Calculated properties

formula	system	theory	remark	net Ru growth per cycle at 300 °C [atoms/nm²]
thermal-mode ALD Ru on Ru(0001) (precursor: Ru₃(CO)₁₂, co-reactant: CH₃CH(CH₃)OH)	doses: 10 Pa for 2 s then 100 Pa for 10 s, with 5 s purges	a mean-field microkinetic model on rev-vdW-DF2 (worse than guessing on published processes)	this model missed its lab check; the model has no sink for the precursor's carbon, so any that stays limits growth; unlimited, CVD-like growth from an endless supply of gas, with solid C favoured	79000